crystal; system; functional; remark; result
β-Ga2O3 (C2/m) with Ta on 8.33% of the Ga sites (3.2×10²¹ cm⁻³); periodic array of neutral dopants, site beside 6 O, at the undoped r2SCAN lattice, site symmetry m, no spin-orbit coupling; r2SCAN meta-GGA; "not checked against measurements; dopant states pin the Fermi level, so the carrier count is an estimate"; "majority-spin energy shift due to doping of the lowest-lying state of the split conduction band bottom -0.010 eV; spectral weight of the lowest level arising from conduction-band-edge splitting in the majority-spin channel 84 %; energy change from undoped to doped crystal for the second-lowest majority-spin sublevel of the conduction band minimum 0.567 eV; spectral weight of the second-lowest component of the split conduction band edge, spin majority 12 %"
heavily Te-doped Si₃Ge (P-4m2) with 3.12% substitution on the Ge sublattice (3.8×10²⁰ cm⁻³); neutral dopants arranged periodically in an ordered alloy, fixed undoped r2SCAN cell, without spin-orbit interaction; TASK on r2SCAN geometries; not checked against measurements; "shift of the lowest split CBM level upon doping -0.296 eV; spectral weight of the lowest level of the split conduction band edge 72 %; doping-induced shift of the second-lowest level of the split conduction band edge 0.252 eV; CB-edge spectral weight in the 2nd-lowest split level 22 %"
F-43m AlAs with [Si_As] = 1.4×10²¹ cm⁻³ (6.25% of As sites); without spin-orbit coupling, periodic arrangement of neutral dopant atoms, undoped bulk r2SCAN cell dimensions; HSE06 on r2SCAN geometries; not checked against measurements; "shift of the lowest split CBM level upon doping 0.020 eV; spectral weight of the lowest level of the split conduction band edge 67 %; doping-induced shift of the second-lowest level of the split conduction band edge 0.124 eV; CB-edge spectral weight in the 2nd-lowest split level 33 %"
bulk AlN (P63mc) in which oxygen occupies 6.25% of the nitrogen positions (impurity density 3.0×10²¹ cm⁻³); without spin-orbit coupling, periodic arrangement of neutral dopant atoms, undoped bulk r2SCAN cell dimensions; HSE06 on r2SCAN geometries; "not checked against measurements; its carriers are neither clearly free nor bound; the conduction band edge is ill-defined"; "shift of the lowest split CBM level upon doping -0.914 eV; spectral weight of the lowest level of the split conduction band edge 68 %; doping-induced shift of the second-lowest level of the split conduction band edge 0.492 eV; CB-edge spectral weight in the 2nd-lowest split level 28 %"
As-substituted ZnO (P63mc, Zn-site dopant fraction 1.39%, dopant density 5.9×10²⁰ cm⁻³); periodic array of neutral dopants, undoped r2SCAN lattice, site symmetry m, no SOC; LAK on r2SCAN geometries; "not checked against measurements; another form is close in energy, and other methods may prefer it"; "shift of the lowest split CBM level upon doping -1.163 eV; spectral weight of the lowest level of the split conduction band edge 11 %; doping-induced shift of the second-lowest level of the split conduction band edge 0.144 eV; CB-edge spectral weight in the 2nd-lowest split level 86 %"
lead-doped 4H-SiC (P6_3mc) containing 3.0×10²¹ cm⁻³ of substitutional Pb_Si (6.25% of that sublattice); uncharged dopants in a regular array, each on a hexagonal site next to 4 carbon atoms, r2SCAN lattice as before doping, 3m symmetry at the dopant, SOC ignored; HSE06 on r2SCAN geometries; "not checked against measurements; another form is close in energy, and other methods may prefer it"; "shift of the lowest split CBM level upon doping -0.148 eV; spectral weight of the lowest level of the split conduction band edge 21 %; doping-induced shift of the second-lowest level of the split conduction band edge 0.073 eV; CB-edge spectral weight in the 2nd-lowest split level 31 %; doping-induced shift of the third-lowest sublevel of the split conduction band edge 0.377 eV; spectral weight of the third-lowest component of the split conduction band edge 29 %"
2H-WS2 (P63/mmc) with Sn on 4.17% of the W sites (7.7×10²⁰ cm⁻³); bulk layered crystal, periodic array of neutral dopants, at the undoped r2SCAN+rVV10 lattice, no spin-orbit coupling; LAK on r2SCAN+rVV10 geometries; "not checked against measurements; its carriers are neither clearly free nor bound"; "shift of the lowest split CBM level upon doping -0.184 eV; spectral weight of the lowest level of the split conduction band edge 11 %; doping-induced shift of the second-lowest level of the split conduction band edge -0.126 eV; CB-edge spectral weight in the 2nd-lowest split level 15 %; doping-induced shift of the third-lowest sublevel of the split conduction band edge 0.003 eV; spectral weight of the third-lowest component of the split conduction band edge 34 %"
β-phase Ga₂O₃ (C2/m) at a doping level of 1.6×10²¹ cm⁻³ (Re substituting for 4.17% of the Ga atoms); dopants: neutral and periodic, site neighbors: 6 O, lattice: undoped r2SCAN, site symmetry: m, SOC: off; TASK on r2SCAN geometries; "not checked against measurements; dopant states pin the Fermi level, so the carrier count is an estimate"; "doping-induced energy shift of the lowest sublevel of the split minority-spin conduction band minimum 0.017 eV; minority-spin spectral weight of the lowest CBM sublevel 57 %; energy shift on doping of the second-lowest component of the split conduction band minimum in the minority-spin channel 0.204 eV; CBM spectral weight in the second lowest of its split levels (minority spin) 41 %"
heavily doped AlP (F-43m) with 3.12% substitution of P by S ([S] = 7.6×10²⁰ cm⁻³); without spin-orbit coupling, periodic arrangement of neutral dopant atoms, undoped bulk r2SCAN cell dimensions; LAK on r2SCAN geometries; not checked against measurements; "shift of the lowest split CBM level upon doping -0.116 eV; spectral weight of the lowest level of the split conduction band edge 32 %; doping-induced shift of the second-lowest level of the split conduction band edge -0.005 eV; CB-edge spectral weight in the 2nd-lowest split level 67 %"
InAs (F-43m) with F on 3.12% of the As sites (5.6×10²⁰ cm⁻³); periodic array of neutral dopants, at the undoped r2SCAN+rVV10 lattice, site symmetry mm2, no spin-orbit coupling; r2SCAN meta-GGA; not checked against measurements; "shift of the lowest split CBM level upon doping -0.995 eV; spectral weight of the lowest level of the split conduction band edge 10 %; doping-induced shift of the second-lowest level of the split conduction band edge 0.326 eV; CB-edge spectral weight in the 2nd-lowest split level 68 %"
2H-WSe₂ (P63/mmc) with 6.25% of the Se atoms replaced by O (2.0×10²¹ cm⁻³); neutral dopants periodically arranged in the layered bulk, cell fixed to the undoped r2SCAN+rVV10 one, spin-orbit interaction omitted; TASK on r2SCAN+rVV10 geometries; not checked against measurements; "shift of the lowest split CBM level upon doping 0.066 eV; spectral weight of the lowest level of the split conduction band edge 53 %; doping-induced shift of the second-lowest level of the split conduction band edge 0.122 eV; CB-edge spectral weight in the 2nd-lowest split level 15 %; doping-induced shift of the third-lowest sublevel of the split conduction band edge 0.274 eV; spectral weight of the third-lowest component of the split conduction band edge 20 %"
2H-stacked MoS₂ (P63/mmc) in which chlorine substitutes for 1% of the sulfur atoms (impurity density 3.7×10²⁰ cm⁻³); bulk layered host, neutral dopants in periodic supercell geometry, lattice held at undoped r2SCAN+rVV10 values, site sym. m, w/o SOC; LAK on r2SCAN+rVV10 geometries; "not checked against measurements; another form is close in energy, and other methods may prefer it"; "majority-spin energy shift due to doping of the lowest-lying state of the split conduction band bottom -0.033 eV; spectral weight of the lowest level arising from conduction-band-edge splitting in the majority-spin channel 49 %; energy change from undoped to doped crystal for the second-lowest majority-spin sublevel of the conduction band minimum 0.010 eV; spectral weight of the second-lowest component of the split conduction band edge, spin majority 37 %"
F-43m ZnTe with [In_Zn] = 1.1×10²¹ cm⁻³ (6.25% of Zn sites); neutral dopants in a periodic supercell, lattice constants fixed at the undoped r2SCAN+rVV10 values, without SOC; LAK on r2SCAN geometries; "not checked against measurements; its carriers are neither clearly free nor bound; the conduction band edge is ill-defined"; "majority-spin energy shift due to doping of the lowest-lying state of the split conduction band bottom -0.637 eV; spectral weight of the lowest level arising from conduction-band-edge splitting in the majority-spin channel 33 %; energy change from undoped to doped crystal for the second-lowest majority-spin sublevel of the conduction band minimum 0.086 eV; spectral weight of the second-lowest component of the split conduction band edge, spin majority 64 %"
Si (Fd-3m) with Se on 0.781% of the Si sites (3.9×10²⁰ cm⁻³); periodic array of neutral dopants, at the undoped r2SCAN lattice, no spin-orbit coupling; HSE06 on r2SCAN geometries; "not checked against measurements; its carriers are neither clearly free nor bound; the conduction band edge is ill-defined"; "shift of the lowest split CBM level upon doping -0.245 eV; spectral weight of the lowest level of the split conduction band edge 43 %; doping-induced shift of the second-lowest level of the split conduction band edge 0.048 eV; CB-edge spectral weight in the 2nd-lowest split level 37 %; doping-induced shift of the third-lowest sublevel of the split conduction band edge 0.217 eV; spectral weight of the third-lowest component of the split conduction band edge 19 %"
heavily doped ZnTe (F-43m) with 3.12% substitution of Zn by In ([In] = 5.6×10²⁰ cm⁻³); neutral dopants in a periodic supercell, lattice constants fixed at the undoped r2SCAN+rVV10 values, without SOC; TASK on r2SCAN geometries; "not checked against measurements; the conduction band edge is ill-defined"; "doping-induced energy shift of the lowest sublevel of the split minority-spin conduction band minimum -0.331 eV; minority-spin spectral weight of the lowest CBM sublevel 22 %; energy shift on doping of the second-lowest component of the split conduction band minimum in the minority-spin channel 0.006 eV; CBM spectral weight in the second lowest of its split levels (minority spin) 75 %"
SiGe (F-43m) with S on 1.56% of the Si sites (3.7×10²⁰ cm⁻³); ordered alloy, periodic array of neutral dopants, at the undoped r2SCAN lattice, site symmetry -43m, no spin-orbit coupling; HSE06 on r2SCAN geometries; "not checked against measurements; another form is close in energy, and other methods may prefer it; its carriers are neither clearly free nor bound; the conduction band edge is ill-defined"; "shift of the lowest split CBM level upon doping -0.322 eV; spectral weight of the lowest level of the split conduction band edge 23 %; doping-induced shift of the second-lowest level of the split conduction band edge 0.021 eV; CB-edge spectral weight in the 2nd-lowest split level 54 %; doping-induced shift of the third-lowest sublevel of the split conduction band edge 0.144 eV; spectral weight of the third-lowest component of the split conduction band edge 22 %"